Calculated properties

When an H atom (of a hydroxyl; nearest O at 0.997 and 1.72 Å; its O has Zn at 2.02 Å (which has 4 O), Zn at 2.03 Å (4 O), Zn at 2.08 Å (4 O)) at interstitial H (charge +1; as a hydroxyl; nearest metals Zn at 2.3 Å, Zn at 2.4 Å, Zn at 2.6 Å, In at 2.8 Å and Zn at 3.0 Å) in amorphous indium gallium zinc oxide with an atomic ratio of In:Ga:Zn = 5:1:3 is calculated with LAK on r²SCAN geometries (remark: such values missed their lab check, which had only other elements; a learned potential made the glass), the ²H QCC (C_Q) is 0.200 MHz and the quadrupolar asymmetry is 0.03. We ran hybrid DFT (HSE06) on Ir on Be's site in wurtzite BeO in P63mc and found that its ZPL for capture of a valence-band hole (initial charge state -1) is 5.56 eV, its relaxation energy for hole capture in charge state -1 is 1.24 eV, its mean phonon energy of the q → q + 1 hole-capture transition with q = -1 is 90 meV, its classical barrier for nonradiative hole capture in charge state -1 is 3.74 eV, its luminescence peak if a centre of charge -1 captures a hole radiatively is 4.32 eV and its free-to-bound emission linewidth at 300 K (hole capture in charge state -1) is 0.81 eV. When As on N's site next to interstitial F in wurtzite GaN in P63mc (charge 0, spin 1/2, about Cs symmetry, nucleus: Ga with 3 N at 1.93 to 1.95 Å, 1 F at 2.15 Å and 1 As at 2.40 Å, 2.4 Å from the atom with the most spin) is calculated with DD-PBE0 on HSE06 geometries (remark: this charge is never the stable one; the isotropic part lacks core polarization), the ⁶⁹Ga isotropic hyperfine coupling is 31.5 MHz and the Ga-69 dipolar hyperfine constant A_dip (A∥ = A_iso + 2A_dip) is 21.6 MHz. We ran DFT (r2SCAN) on an O atom (bonded to 2 Ga and 1 Zn; 3.32 Å from the defect) at interstitial H (charge -1; as a hydroxyl; nearest metals Ga at 2.4 Å, In at 2.7 Å, Ga at 3.0 Å, Ga at 3.3 Å and Ga at 3.4 Å) in amorphous In-Ga-Zn oxide (In:Ga:Zn = 1:4:1) (remark: not checked against measurements; a learned potential made the glass; metals trap two of the electrons, and in HSE06 such forms are almost never as stable as charge +1; includes a lasting rearrangement of the glass; without the cell's charged background, about 0.2 eV higher per unit of positive charge; with the core hole its sign may differ) and found that its O 1s XPS binding energy shift (initial-state approximation) referenced to the mean of all O sites in the defect-free film is 0.21 eV and its O 1s binding energy shift without final-state effects, relative to the same atom in the absence of the defect is 0.24 eV. When W diffusion along the coincidence interface of Ru(0001) with N-terminated wurtzite AlN(000-1) (surface cell ratio 4:3, misorientation 30°, ε1 = 0.5% and ε2 = 0.5% in AlN) is calculated with RPBE (remark: the same calculation in r2SCAN missed its lab check; an idealized interface), the Q along [2-1-10] (formation + migration) is 2.90 eV, the Q along [01-10] (formation + migration) is 2.90 eV, the activation energy difference relative to bulk diffusion, along the easiest direction is -2.01 eV and the segregation-corrected activation energy difference, Qgb + E_seg − Q_bulk (easiest direction) is -2.35 eV. When O3 adsorbed at the bare (100) facet of TiC (molecularly adsorbed at 0.82 per nm²) is calculated with r²SCAN+rVV10 (remark: at best metastable, as a reacted form is lower in r2SCAN+rVV10), the deformation energy of the surface is 0.66 eV, the E(adsorbate in adsorbed geometry) − E(relaxed free adsorbate) is 0.58 eV, the adsorbate-surface interaction energy relative to the deformed fragments is -3.64 eV, the nonlocal dispersion contribution to the adsorption energy is -0.20 eV, the adsorption-induced change in zero-point energy is 0.02 eV and the harmonic wavenumber of the highest-frequency adsorbate mode is 900 cm^-1. When the TiN/o-HfO2/TiN stack in short circuit ((001)-oriented Pca2_1 film, Ti-terminated (111) electrodes) (8 cation planes thick, rock-salt TiN strained to fit the film, abrupt single-domain model, polarization counted from cubic fluorite, with 1/2 O removed for each outermost cation at its top interface) is calculated with PBEsol on r²SCAN+rVV10 geometries (remark: not checked against measurements; electrons in the film probably pin an interface's barrier; such voltages were far off in lab checks, mostly with the wrong sign), the built-in bias Vbi (TE minus BE electron barrier, D = 0) is -0.30 V. When a C atom (bonded to 3 F and C; C-F 1.33 to 1.35 Å, C-C 1.53 Å) of intact adsorbed hexafluoroacetylacetone (enol) on pristine platinum (111) substrate (coverage = 0.94/nm2) is calculated with r²SCAN on r²SCAN+rVV10 geometries, the ground-state q_Bader(C) is 1.87 e, the final-state Bader charge of C, including the core-hole charge is 0.88 e and the gain in QTAIM electron population of the adsorbate due to the core hole (exaggerates the charge transfer) is 0.65. When gaseous Y(NHMe)3 (name: tris(methylamido)yttrium) is calculated with CCSD(T)//ωB97X-D3(BJ) (remark: not checked against measurements), the first vertical ionization energy is 7.92 eV, the AIE is 7.40 eV, the AEA is 0.35 eV and the vertical electron detachment energy of the anion is 0.64 eV. We ran PBEsol on HSE06 geometries on the Ir interstitial in 4H-SiC (4H polytype, charge 0, spin 1/2, about C1 symmetry, nucleus: C with 4 Si at 1.82 to 2.06 Å and 1 Ir at 2.15 Å, 3.36 Å from the atom with the most spin) and found that its carbon-13 contact hyperfine coupling is 0.30 MHz, its axial component b of the carbon-13 hyperfine tensor (A∥ = a + 2b) is 6.44 MHz and its Voronoi atomic spin population ρ is 0.067 electrons. We ran DFT (r2SCAN) on an Zn atom dissolved interstitially in amorphous Y2O3 (charge state +1, ground-state site in each structural model, averaged over models) (remark: a learned potential made the glass) and found that its net atomic charge of Zn from Bader analysis is 0.66 e and its total spin moment M_tot is 1 μ_B. When a Ga atom (neighbours O at 1.85, 1.89 and 1.93 Å; H at 1.55 Å; nearest metal Ga at 3.06 Å; 1.55 Å from the defect) at interstitial H (charge -1; as H on metal; nearest metals Ga at 1.6 Å, Ga at 2.9 Å, In at 3.4 Å, In at 3.4 Å and Ga at 3.5 Å) in amorphous In-Ga oxide (In:Ga = 1:5) is calculated with LAK on r²SCAN geometries (remark: such values missed their lab check; a learned potential made the glass; usually not the lowest form at this charge; the sign means little, as η is near 1), the ⁷¹Ga quadrupole coupling constant (C_Q) is -20.9 MHz and the quadrupolar asymmetry is 0.97. We ran DFT (r2SCAN) on Re replacing Al in α-Al2O3 (overall spin moment 3 μB when the defect charge is +1, 2 μB when it is 0) (remark: such values missed their lab check) and found that its Franck–Condon shift dFC in charge state +1, from the geometry of charge state 0 is 1.07 eV, its Huang–Rhys factor in charge state +1, starting from the geometry of charge state 0 is 12, its energy of the effective phonon mode at charge +1, 1D configuration coordinate for the +1/0 transition is 77 meV, its Franck–Condon shift dFC in charge state 0, from the geometry of charge state +1 is 1.05 eV, its Huang–Rhys factor in charge state 0, starting from the geometry of charge state +1 is 12 and its energy of the effective phonon mode at charge 0, 1D configuration coordinate for the +1/0 transition is 75 meV. When polar orthorhombic (Pca21) Hf0.75Zr0.25O2 with Si on 6.25% of the cation sites (stress-free, one quasi-random Hf23Zr7Si2O64 cell, uniform polarization reversal with the polar and spacer layers swapping roles) is calculated with DFT (PBEsol) (remark: the same calculation in r2SCAN+rVV10 missed its lab check; real films switch at far lower fields), the Ec,int from the path's maximum slope, forward direction is 9.0 MV/cm and the backward intrinsic coercive field (maximum-slope estimate from the switching path) is 8.9 MV/cm. When the reaction Si3H8* → SiH3SiH2SiH2* + H* on Si-terminated PtSi(011) (axes b < a < c) precovered with 3.8 CH3 per nm² (1.58 nm² cell) is calculated with optB88-vdW//rev-vdW-DF2 (remark: the same calculation in rev-vdW-DF2 missed its lab check on clean surfaces' barriers), the intrinsic activation energy of the surface step, from the adsorbed reactant is 0.49 eV, the reverse barrier referenced to the products adsorbed separately is 1.76 eV and the ΔETS relative to the clean surface (gas-phase reference for both) is 0.03 eV. When the recoil ejection of MoCl2 from the surface of clean Mo(110) + 4.8 Cl/nm² (kick along the outward normal to the group MoCl2 as a whole with ligands that it shared with its neighbours, which has 10 Mo-Mo and 4 Cl-Mo bonds to the surface and whose Mo lies 1.82 Å below the highest atom, 0.84 nm² cell at 0 K) is calculated with r²SCAN molecular dynamics (remark: this method missed its lab check on differences between elements' cohesive energies; the threshold for a recoil of one of its atoms alone could be quite different), the recoil energy threshold is 9.60 eV and the threshold recoil energy normalized to the frozen-atom removal energy is 0.94.